Calculated properties

DFT-PBE predicts that a neutral $\mathrm{Vac_{Al}}$ center in A15 V$_3$Al (supercell of 32 atoms) (remark: doubtful) has a density of states within about 0.4 eV of the Fermi level of 1.561 states/eV per atom.

rigid-ion Morse (force field) predicts that a perovskite magnesium metagermanate(001) slab in #62 (9.9 Å thick layer) has a surface energy of 2.0 J/m2.

PET-OMat-S (machine-learned potential) gives a $\mathrm{Sb_{Si}}$ center (site 1 of 2) in ordered Sn$_{0.5}$Si$_{0.5}$C in #156 (1/8 substitution) a substitution energy of 2.3 eV.

GFN1-xTB (tight binding) predicts that a neutral $\mathrm{Ge_{Si}}$ center (site 4 of 5) in ordered Ge$_{0.1}$Si$_{0.9}$ in #119 (supercell of 50 atoms) has a computed widest gap near the Fermi level of 0.300 eV and a computed gap between filled and empty levels of 0.300 eV.